First-principles data

formula	space group	system	method	result
trigonal GeSiCSn	P3m1, trigonal	-	DFT-r2SCAN	D(E) averaged from about 0.2 eV below to about 0.2 eV above E<sub>F</sub> 0.167 states/eV per atom
Ti2WGe6	C222	+1.5% biaxial strain in the (001) plane	r²SCAN+rVV10	D(E) averaged from about 0.2 eV below to about 0.2 eV above E<sub>F</sub> 0.294 states/eV per atom
tetragonal RuNi	P4/mmm, tetragonal	-	DFT (LDA)	D(E) averaged from about 0.2 eV below to about 0.2 eV above E<sub>F</sub> 1.316 states/eV per atom; mean magnitude of the group velocity on the Fermi surface 3.877 10⁵ m/s
monoclinic ZrTiN<sub>2</sub>	C2/m, monoclinic	-	DFT-PBEsol	D(E) averaged from about 0.2 eV below to about 0.2 eV above E<sub>F</sub> 0.407 states/eV per atom
orthorhombic RuNbO<sub>4</sub>	Cmmm, orthorhombic	-	DFT-PBE	D(E) averaged from about 0.2 eV below to about 0.2 eV above E<sub>F</sub> 0.563 states/eV per atom; spin polarisation of the electronic states near the Fermi level -45.47 %; highest spin moment of any atom 0.815 μ_B
cubic LiIn<sub>2</sub>Sn	Fm-3m, cubic	-	DFT-PBEsol	D(E) averaged from about 0.2 eV below to about 0.2 eV above E<sub>F</sub> 0.644 states/eV per atom
tetragonal Hf<sub>2</sub>ZrCN<sub>2</sub>	I4/mmm, tetragonal	-	DFT-PBEsol	D(E) averaged from about 0.2 eV below to about 0.2 eV above E<sub>F</sub> 0.246 states/eV per atom; Drude ħω_p (rms average over x, y and z) 6.537 eV; unscreened plasma energy in the basal plane 7.286 eV; ħω_p,c 4.690 eV; ⟨ρλ⟩ (orientational average) 10.50 10⁻¹⁶ Ω m²; product of resistivity and electron mean free path in the ab plane 8.614 10⁻¹⁶ Ω m²
monoclinic TiSnS<sub>4</sub>	P2/m, monoclinic	-	PBE+D3(BJ)	D(E) averaged from about 0.2 eV below to about 0.2 eV above E<sub>F</sub> 0.162 states/eV per atom